According to r2SCAN meta-GGA, an O atom (bonded to 2 In and 1 Ga; 3.38 Å from the defect) at an O vacancy (charge 0; the missing O was bonded to 1 In, 1 Ga and 1 Zn; nearest metals In at 1.6 Å, Ga at 1.7 Å, Zn at 2.2 Å, Zn at 3.0 Å and Ga at 3.6 Å) in amorphous-phase InGaZnO4 (remark: not checked against measurements; a learned potential made the glass; with the core hole its sign may differ) has an initial-state O 1s binding energy relative to the average for oxygen in the defect-free film of 0.23 eV and an initial-state contribution to the O 1s binding energy shift, referenced to the same atom with no defect present of -0.03 eV.